Simulation summary

According to PBEsol ΔSCF on r2SCAN+rVV10 geometries, a Si atom (bonded to 2 N and 2 C) of intact adsorbed SiMe2(NMe2)2 on bare monoclinic HfO2(001) (coverage 0.95 per nm²) (remark: its lab check passed, but had no case like this; the surface is metastable, as it has a lower form; a bond of the surface opens) has a binding energy Eb of the silicon 2p3/2 level with respect to the vacuum level of the surface without adsorbates (calibrated to one measured line) of 106.71 eV. According to PBEsol ΔSCF on r2SCAN+rVV10 geometries, a surface Si atom (bonded to 3 Si, and to C of the adsorbate; 1.9 Å below the adsorbate-free surface's top heavy atom) beside reacted CF2 (turned into C2H3F2 (with CH3 from the slab, on Si)) on Si(111) with CH3 chemisorbed on all top-layer Si atoms, one per atom (surface concentration Γ = 0.87 nm⁻²) (remark: other products may be lower) has a binding energy Eb of the silicon 2p3/2 level with respect to the vacuum level of the surface without adsorbates (calibrated to one measured line) of 103.55 eV and a binding energy offset of the silicon 2p3/2 photoemission peak from the substrate's own peak of 0.35 eV. At the r2SCAN ΔSCF on r2SCAN+rVV10 geometries level, a Si atom (bonded to 3 H and N, and to Ti of the surface) of intact adsorbed SiH3(NiPr2) on TiSi2(001) (Strukturbericht C54, clean surface) (surface concentration Γ = 0.64 nm⁻²) (remark: its lab check passed, but had no case like this; the thin slab distorts; the surface is metastable, as it has a lower form; a bond of the surface opens) shows a Si 2p3/2 BE (vs. EF, one-point calibration to experiment) of 100.28 eV, a binding energy offset of the silicon 2p3/2 photoemission peak from the substrate's own peak of 1.30 eV, a Si 2p3/2 initial-state shift vs. the substrate line of 0.62 eV and a core-hole screening contribution to the Si 2p3/2 BE shift relative to the substrate signal of 0.68 eV.